DFT results

TiRh5As in P4/mmm | HSE06 hybrid DFT | density of states within about 0.4 eV of the Fermi level: 0.502 states/eV per atom
Cr3Si-type V₃Ni | HSE12s | density of states within about 0.4 eV of the Fermi level: 0.886 states/eV per atom
Y3Cu4Si4 in C2/m, Gd substituting for Y (12-fold site), 1 in 9 | DFT (PBEsol) | density of states within about 0.4 eV of the Fermi level: 0.254 states/eV per atom | spin polarisation near the Fermi level: -1.56 % | net spin moment of the cell: 7.027 μB | largest spin moment on one atom: 6.999 μB
La₂Fe₂GeSi in P4mm, Sn substitutional on Si, 1 in 4 | r2SCAN meta-GGA | density of states within about 0.4 eV of the Fermi level: 0.832 states/eV per atom
Ti₃NbPt₁₂ in P4/mmm | AM05 | density of states within about 0.4 eV of the Fermi level: 0.996 states/eV per atom
LaPtGe₃ in I4mm | HSE12s | density of states within about 0.4 eV of the Fermi level: 0.230 states/eV per atom
Ti₈C₃P₂N₃ in P-3m1 | r2SCAN+D3(BJ) | density of states within about 0.4 eV of the Fermi level: 0.310 states/eV per atom
W₂N₃ in P6₃/mmc, F substitutional on N (6-fold site), 4.17% F | r2SCAN+rVV10 | density of states within about 0.4 eV of the Fermi level: 0.332 states/eV per atom
Sr₉Al₈SnSi₁₈ in C2/m, far pair | r2SCAN+SOC | density of states within about 0.4 eV of the Fermi level: 0.187 states/eV per atom
ζ′-Au₅Sn | optB88-vdW | density of states within about 0.4 eV of the Fermi level: 0.268 states/eV per atom
Mg₂Ge in P4/nmm, Cd substitutional on Mg (12-fold site), 1 in 16 | r2SCAN meta-GGA | density of states within about 0.4 eV of the Fermi level: 0.227 states/eV per atom
Mg₇CuO₈ in P4/mmm, neutral O vacancy defect (site 1 of 4), 64-atom cell | DFT (PBEsol) | density of states within about 0.4 eV of the Fermi level: 0.138 states/eV per atom
BaPd₆Sb₄ in P-6m2, Cd substitutional on Sb (9-fold site), 1 in 12 | HSE06 hybrid DFT | density of states within about 0.4 eV of the Fermi level: 0.371 states/eV per atom
MoCo2Ni in I4/mmm, neutral Mo vacancy, 32-atom cell | MS1 | density of states within about 0.4 eV of the Fermi level: 0.842 states/eV per atom | spin polarisation near the Fermi level: -22.62 % | net spin moment of the cell: 16.12 μB | largest spin moment on one atom: 1.461 μB
La₂Ni₃IrSn₄ in C222, Pb substitutional on Sn (site 2 of 3), 1 in 12 | BEEF-vdW | density of states within about 0.4 eV of the Fermi level: 0.673 states/eV per atom
NbW3Mo2C3 in P3m1, neutral W vacancy (site 3 of 3), 36-atom cell | DFT (PBEsol) | density of states within about 0.4 eV of the Fermi level: 0.431 states/eV per atom